Simulation summary

DyPdGe in Imm2, no. 44
functional: r2SCAN
average Bader volume per Dy atom: 16.3 Å3
average Bader volume per Pd atom: 21.5 Å3
average Bader volume per Ge atom: 20.1 Å3

CaYPd6 in P-6m2, no. 187
functional: r2SCAN
average Bader volume per Ca atom: 11.5 Å3
average Bader volume per Y atom: 13.5 Å3
average Bader volume per Pd atom: 18.9 Å3

Ca2Zn2In in Immm
functional: r2SCAN
average Bader volume per Ca atom: 15.9 Å3
average Bader volume per Zn atom: 26.6 Å3
average Bader volume per In atom: 35.9 Å3

Na4AgF5 in Immm, no. 71
functional: r2SCAN
average Bader volume per Na atom: 7.9 Å3
average Bader volume per Ag atom: 18.5 Å3
average Bader volume per F atom: 15.6 Å3

La8GeP3Te4 in R-3m, no. 166
functional: r2SCAN+rVV10
average Bader volume per La atom: 23.7 Å3
average Bader volume per Ge atom: 36.3 Å3
average Bader volume per P atom: 33.8 Å3
average Bader volume per Te atom: 42.2 Å3

CuGaBrCl3 in P1, no. 1
functional: r2SCAN+rVV10
average Bader volume per Cu atom: 14.9 Å3
average Bader volume per Ga atom: 11.4 Å3
average Bader volume per Br atom: 33.7 Å3
average Bader volume per Cl atom: 29.3 Å3

Mg8Mn in I4/mmm, no. 139
functional: r2SCAN
average Bader volume per Mg atom: 17.1 Å3
average Bader volume per Mn atom: 58.2 Å3

Sc2Rh2Zn15 in R-3m, no. 166
functional: r2SCAN
average Bader volume per Sc atom: 12.6 Å3
average Bader volume per Rh atom: 18.5 Å3
average Bader volume per Zn atom: 14.7 Å3